Computed values

[PBEsol on r²SCAN+rVV10 geometries] perovskite BaZrO3 supercell of 8 formula units with 1 Ba replaced by Bi and another 1 by Na, lowest-energy configuration found, zero stress, space group Pm, pseudocubic axes with a ≤ b ≤ c (remark: not checked against measurements): mean Born effective charge of O along a = -2.94 e, mean Born effective charge of O along b = -2.87 e, mean Born effective charge of O along c = -2.87 e